DFT results

Cs4(N3)3I [Im-3, cubic] was studied in GGA-PBEsol, where its net spin moment equals 0.00 μB per atom.